First-principles data

Formula, Space group, System, Theory, Remark, Principal ¹⁷O hyperfine value (smallest in size) [MHz], Principal ¹⁷O hyperfine value (middle in size) [MHz], Principal ¹⁷O hyperfine value (largest in size) [MHz], Core-polarization part of the isotropic ¹⁷O hyperfine coupling [MHz]
HfO2 (hafnium oxide), #29, "vacant O site neighboring C replacing O, charge -1, spin 1/2, on the O site with 3 Hf at a mean 2.10 Å and the O site with 4 Hf at a mean 2.18 Å, about C1 symmetry, nucleus: O with 3 Hf at 2.03 to 2.15 Å, 3.24 Å from the atom with the most spin", HSE06 hybrid DFT, this charge is never the stable one; the electron may be partly the host's own, -11.7, -11.9, -22.5, 2.56
alpha-quartz silica, -, "C replacing Si, charge -1, spin 1/2, about C1 symmetry, nucleus: O with 2 Si at 1.60 to 1.61 Å, 3.78 Å from the atom with the most spin", HSE06 hybrid DFT, this charge is never the stable one, -7.20, -7.25, -9.07, 0.21